PBEsol ΔSCF on r2SCAN+rVV10 geometries run on dried amorphous SiO2, with strained, exposed Si and 1.4 free OH per nm², N atom (bonded to 2 H and N, and to Si of the surface) of intact adsorbed N2H4, coverage 0.69 per nm² (remark: its lab check passed, but had no case like this; one small patch, and a learned potential made the glass; the surface is metastable, as it has a lower form) finished: core-level N 1s binding energy (from the vacuum level of the adsorbate-free surface, calibrated to one measured line) = 408.42 eV
r2SCAN ΔSCF on r2SCAN+rVV10 geometries run on β-Si3N4(0001) surface with 6.0 NH2 and 6.0 NH groups per nm², N atom (in C2H10HfN3; bonded to 2 C and Hf; accepting an H bond from N) of the adsorbed product of the step N-Hf(NH2)(NMe2)2* + NH3 → N-Hf(NH2)2(NMe2)* + HNMe2 (earlier: Hf(NMe2)4 binds at N-H and loses NMe2 as HNMe2, then NH3 replaces the grafted group's NMe2 with NH2, releasing HNMe2), at a coverage of 0.67/nm² (remark: its lab check passed, but had no case like this; the product may have lower forms) finished: core-level N 1s binding energy (from the vacuum level of the adsorbate-free surface, calibrated to one measured line) = 401.24 eV, core-level N 1s binding-energy shift (relative to the substrate's own line) = 0.82 eV, initial-state part of the N 1s shift (relative to the substrate's own line) = 0.43 eV, final-state (screening) part of the N 1s shift (relative to the substrate's own line) = 0.39 eV
PBEsol ΔSCF on r2SCAN+rVV10 geometries run on H/Ru(0001) (1 ML, fcc hollow), N atom (bonded to H, 2 C and Zr) of intact adsorbed Zr(NMe2)4, at a coverage of 0.99/nm² (remark: its lab check passed, but had no case like this; partly dissociated, with a bond stretched by over 18%; a bond of the surface opens) finished: core-level N 1s binding energy (from the Fermi level, calibrated to one measured line) = 399.25 eV
HSE06 ΔSCF on r2SCAN+rVV10 geometries run on amorphous InGaZnO4 surface with OH at an areal density of 6.9 nm⁻², N atom (bonded to 3 Si; accepting an H bond from O) of intact adsorbed trisilylamine, at a coverage of 0.86/nm² (remark: its lab check passed, but had no case like this; one small patch, and a learned potential made the glass; the surface is metastable, as it has a lower form; at best metastable, as a reacted form is lower) finished: core-level N 1s binding energy (from the vacuum level of the adsorbate-free surface, calibrated to one measured line) = 402.27 eV